| Compound | Symmetry | System | Theory | Remark | Result |
|---|---|---|---|---|---|
| HfZr₃O₈ | I4̄2m | +2.25% (001) biaxial strain, out-of-plane dimension fixed | PBE | doubtful | minimum first-shell coordination distance d_min of Hf 2.102 Å; maximum distance from Hf to its first-shell neighbors 2.102 Å |
| Hf₂Nb₃C₂N₃ | C2/m | - | PBEsol | - | minimum first-shell coordination distance d_min of Hf 2.181 Å; maximum distance from Hf to its first-shell neighbors 2.268 Å |
| monoclinic HfO2 | P21/c | - | PBEsol | - | minimum first-shell coordination distance d_min of Hf 2.033 Å; maximum distance from Hf to its first-shell neighbors 2.218 Å |
| Pb₃ZrHfSnO₉ | Pm | - | PBEsol | - | minimum first-shell coordination distance d_min of Hf 1.990 Å; maximum distance from Hf to its first-shell neighbors 2.180 Å |
| Hf2ZrMoC4 | C2/m | - | PBE | - | minimum first-shell coordination distance d_min of Hf 2.285 Å; maximum distance from Hf to its first-shell neighbors 2.332 Å |
| HfSe₂ | P2₁/c | - | PBE | - | minimum first-shell coordination distance d_min of Hf 2.619 Å; maximum distance from Hf to its first-shell neighbors 2.818 Å |
| Hf₂ZrTiSi₄ | Pm | - | PBEsol | - | minimum first-shell coordination distance d_min of Hf 2.648 Å; maximum distance from Hf to its first-shell neighbors 2.906 Å |
| HfWO4 | P21 | - | PBE | doubtful | minimum first-shell coordination distance d_min of Hf 2.042 Å |
| HfTi₃O₈ | C2/m | - | PBEsol | - | minimum first-shell coordination distance d_min of Hf 2.066 Å; maximum distance from Hf to its first-shell neighbors 2.069 Å |
| HfTa5C6 | C2/m | - | PBE | - | minimum first-shell coordination distance d_min of Hf 2.279 Å; maximum distance from Hf to its first-shell neighbors 2.283 Å |
| HfCl4 | P2/c | - | PBE+D3(BJ) | - | minimum first-shell coordination distance d_min of Hf 2.308 Å; maximum distance from Hf to its first-shell neighbors 2.647 Å |
| HfVO₄ | Pc | - | PBEsol | - | minimum first-shell coordination distance d_min of Hf 2.032 Å; maximum distance from Hf to its first-shell neighbors 2.236 Å |
| HfTiN₂ | C2 | - | PBEsol | - | minimum first-shell coordination distance d_min of Hf 2.176 Å; maximum distance from Hf to its first-shell neighbors 2.226 Å |
| HfTaSe₄ | C2/m | - | PBE+D3(BJ) | - | minimum first-shell coordination distance d_min of Hf 2.646 Å; maximum distance from Hf to its first-shell neighbors 2.655 Å |
| Hf₂TiSiO₈ | I4̄m2 | [110] axis strained uniaxially by -1.2% | PBEsol | doubtful | minimum first-shell coordination distance d_min of Hf 2.058 Å |
| Hf₂TiGeSi₄ | Pm | - | PBE | - | minimum first-shell coordination distance d_min of Hf 2.710 Å; maximum distance from Hf to its first-shell neighbors 3.112 Å |